Simulation summary

We ran a dielectric-dependent hybrid+SOC on the CaHfO3/AgNbO3 heterojunction on GdScO3(001) (remark: this method failed a lab check: barrier for electrons) and found that its CBO (AgNbO3 − CaHfO3) is -3.23 eV.

When the InGaP (In fraction 0.5)/In0.125Al0.5Ga0.375As0.4375P0.5625 heterojunction on GaAs(001) is calculated with HSE06+SOC, the CBO (In0.125Al0.5Ga0.375As0.4375P0.5625 − In0.5Ga0.5P) is -0.00992 eV, the VBO (In0.5Ga0.5P − In0.125Al0.5Ga0.375As0.4375P0.5625) is -0.00346 eV, the theoretical bandgap of In0.5Ga0.5P is 1.94 eV and the theoretical bandgap of In0.125Al0.5Ga0.375As0.4375P0.5625 is 1.93 eV.